We ran r2SCAN on FeW₄B₄ (C2/m) (remark: the magnetic order is undecided) and found that its largest atomic moment is 1.55 μB, its magnetisation is 0.19 T, its size of the spin polarisation at Fermi level is 12 % and its lead of parallel spins over the best other order is 2 meV per magnetic atom. We ran r²SCAN+U on Rb3NiO3 (P21/c) (remark: the magnetic order is undecided) and found that its largest atomic moment is 1.84 μB, its magnetisation is 0.00 T and its lead of parallel spins over the best other order is -1 meV per magnetic atom. When TaTiN₂ (P6₃/mmc) is calculated with r2SCAN (remark: the magnetic order is undecided), the largest atomic moment is 0.28 μB, the magnetisation is 0.13 T, the size of the spin polarisation at Fermi level is 5 % and the lead of parallel spins over the best other order is 2.5 meV per magnetic atom. When RhFeNa₂O₄ (P2/m) is calculated with r²SCAN+U, the largest atomic moment is 4.00 μB, the magnetisation is 0.00 T and the lead of parallel spins over the best other order is -1 meV per magnetic atom. When TbReCo (Cmcm) is calculated with r2SCAN (remark: 4f moments left out), the largest atomic moment is 1.55 μB, the magnetisation is 0.00 T, the size of the spin polarisation at Fermi level is 0.00 % and the lead of parallel spins over the best other order is -31 meV per magnetic atom. When NiFe₃ (P4/mmm) is calculated with r2SCAN, the largest atomic moment is 2.90 μB, the magnetisation is 2.27 T, the size of the spin polarisation at Fermi level is 57 % and the lead of parallel spins over the best other order is 69 meV per magnetic atom. We ran r2SCAN on CuMo2O7 (C2) and found that its largest atomic moment is 0.60 μB, its magnetisation is 0.00 T and its lead of parallel spins over the best other order is -40.5 meV per magnetic atom. When ZrMnCl₄ (P3m1) is calculated with r²SCAN+U+rVV10, the largest atomic moment is 4.44 μB, the magnetisation is 0.00 T and the lead of parallel spins over the best other order is -8.6 meV per magnetic atom.